InGaZnO4 in the amorphous phase, Zn atom (bonded to 4 O; 2.31 Å from the defect) at interstitial H (charge -1; as a hydroxyl; nearest metals Zn at 2.3 Å, Ga at 2.3 Å, Ga at 2.5 Å, Ga at 2.6 Å and Zn at 2.9 Å) by r²SCAN (remark: not checked against measurements; a learned potential made the glass; it may ionize in a larger cell; metals trap two of the electrons, and in HSE06 such forms are almost never as stable as charge +1; without the cell's charged background, about 0.2 eV higher per unit of positive charge; with the core hole its sign may differ) => initial-state contribution to the Zn 1s binding energy shift from the average over Zn atoms in the defect-free film 0.32 eV, Zn 1s binding energy shift in the initial-state approximation, relative to the same atom without the defect 0.57 eV